r2SCAN gives an O atom (bonded to 2 In, 1 Ga and 1 Zn; 2.52 Å from the defect) at an O vacancy holding two H (charge 0; as two H on metals; the missing O was bonded to 2 In and 1 Ga; nearest metals Ga at 1.7 Å, In at 2.0 Å, In at 2.4 Å, Ga at 3.3 Å and Zn at 3.8 Å) in InGaZnO4 (amorphous, low density, 4.75 g/cm³) (remark: such values missed their lab check; a learned potential made the glass) a ¹⁷O quadrupole coupling constant (C_Q) of 4.23 MHz and a η (EFG) of 0.17.